Simulation summary

r²SCAN run on amorphous InGaZnO4 of low density (5.24 g/cm³), In atom (bonded to 5 O; 2.79 Å from the defect) at interstitial H (charge -1; as H on metal; nearest metals In at 1.8 Å, In at 2.8 Å, Ga at 3.0 Å, Zn at 3.2 Å and In at 3.3 Å) (remark: such values missed their lab check, which had only other elements; a learned potential made the glass; usually not the lowest form at this charge; includes a lasting rearrangement of the glass) finished: ¹¹⁵In NMR quadrupolar coupling parameter C_Q = 224 MHz, asymmetry ηQ of the quadrupole coupling tensor = 0.21